compound	space group	functional	result
Hf-Cu-Zn compound Hf6Cu7Zn16	Fm-3m	r2SCAN	D(EF) with spin-orbit interaction 0.48 per eV per atom; cohesive energy per atom with spin-orbit coupling (SOC) 3.23 eV/atom
Co2Mn3S8	C2/m	r2SCAN	linear pressure coefficient of Eg -39.4 meV/GPa; calculated derivative of the band gap with respect to ln V 1.94 eV; calculated direct-gap volume deformation potential aV 1.92 eV; slope of ln(magnetic moment) vs. ln(volume) 0.35; B 49.2 GPa
La2Cr2Si2N	C2/m	r2SCAN	3p-projected electron count per Si site in the occupied bands 3.0; barycentre of the filled part of the Si 3p band referenced to the Fermi energy -2.50 eV; 2p-projected electron count per N site in the occupied bands 4.0; barycentre of the filled part of the N 2p band referenced to the Fermi energy -3.72 eV
NiReF6 (nickel rhenium fluoride)	R-3	r2SCAN+U	magnetic moment 0.12 μ_B/atom
La2NiScS5 (lanthanum nickel scandium sulfide)	Cmc21	r2SCAN	5d-projected electron count per La site in the occupied bands 1.8; 4f-projected electron count per La site in the occupied bands 0.2; barycentre of the filled part of the La 4f band referenced to the Fermi energy -2.68 eV; 3d-projected electron count per Ni site in the occupied bands 8.7; barycentre of the filled part of the Ni 3d band referenced to the Fermi energy -2.01 eV; 3d-projected electron count per Sc site in the occupied bands 1.7
Sc-Ag-In compound ScAg4In	P6/mmm	r2SCAN	⟨V_Bader⟩(Sc) 12.0 Å³; ⟨V_Bader⟩(Ag) 20.4 Å³; ⟨V_Bader⟩(In) 21.7 Å³
RbAuInCl6 (rubidium gold indium chloride)	C2	r2SCAN+rVV10	magnetic moment 0.00 μ_B/atom
C16H16N2O2S2	C2/c	r2SCAN+rVV10	ΔEf -0.12 eV/atom